| Crystal | Space group | Case | Theory | Remark | Conduction band minimum below the vacuum level [eV] |
|---|---|---|---|---|---|
| Li4UO5 | I4/m | (101) surface, ending in O over Li, O and U, from the bulk band edges | HSE | - | 2.37 |
| Ag₃NSeO₃(101̄1) surface | R3c, rhombohedral | outermost layer a half layer of O, subsurface O and Ag, from the bulk band edges | HSE | - | 4.54 |
| tetragonal LiErO₂(103) surface | - | outermost layer Li, subsurface O and O, from the bulk band edges | r²SCAN | 4f levels left out | 0.52 |
| Ga₇BN₈(001) surface | Cm, monoclinic | outermost layer GaBN₂, subsurface Ga₂N₂, from the bulk band edges | HSE | - | 3.21 |